{"formula": "Ta2CN", "sg": "P-6m2", "case": "(11-20) surface, 7.4 Å film", "xc": "MS1", "electron work function [eV]": 4.34}
{"formula": "HfPtSi", "sg": "No. 11", "case": "(010) face, 3.9 Å slab", "xc": "DFT-r2SCAN", "γ_surf [J/m²]": 2.22}
{"formula": "TiFe2Al", "sg": "P4/mmm", "case": "Cd substituting for Al, 25% Cd", "xc": "v2-sregTM", "density of states within about 0.4 eV of the Fermi energy [states/eV per atom]": 0.699, "M_tot per cell [μB]": 4.411, "largest on-site spin moment [μB]": 0.742}
{"formula": "scheelite-type HoVO4", "xc": "DFT-r2SCAN", "largest on-site spin moment [μB]": 3.937}
{"formula": "Sc4TiAl3", "sg": "No. 123", "case": "lutetium-for-scandium substitution, 1 in every 16 substituted", "xc": "DFT-PBEsol", "density of states within about 0.4 eV of the Fermi energy [states/eV per atom]": 0.782, "spin polarization near the Fermi level [%]": 8.40, "M_tot per cell [μB]": 11.64, "largest on-site spin moment [μB]": 1.650}
{"formula": "Rb2TeBr6", "sg": "I4/m", "case": "(101) surface, 12.4 Å film", "xc": "TASK", "CBM depth below vacuum [eV]": 3.26}
{"formula": "delafossite CuAlO2", "sg": "No. 166", "case": "(11-20) face, 7.1 Å slab", "xc": "DFT-PBEsol", "ionisation energy [eV]": 4.62}
{"formula": "Au8CuIn2", "sg": "No. 71", "xc": "DFT-HSE06", "density of states within about 0.4 eV of the Fermi energy [states/eV per atom]": 0.264}
{"formula": "Ti5Ge2Si", "sg": "Fmmm", "case": "neutral Si-on-Ge antisite, 32-atom cell", "xc": "DFT-r2SCAN", "avg. 1NN radial relaxation around the defect (+ outward, − inward) [Å]": -0.028, "greatest distance moved by any host atom [Å]": 0.052}
{"formula": "WIr3Co2", "case": "film, in (110) orientation,, slab thickness of about 8 Å, surface indexed in the ordered cell", "xc": "BEEF-vdW", "magnetic moment per atom [μ_B/atom]": 0.53}
{"formula": "β-cristobalite SiO2", "sg": "I-42d", "case": "V substituting for Si, 1 in 16", "xc": "DFT-PBEsol", "M_tot per cell [μB]": 1, "largest on-site spin moment [μB]": 0.766}
{"formula": "AgCu7", "sg": "No. 123", "case": "(110) face, 3.7 Å slab", "xc": "DFT-r2SCAN", "⟨dNN⟩ [Å]": 2.452, "film thickness (nucleus to nucleus) [Å]": 2.136, "smallest interatomic separation [Å]": 2.409}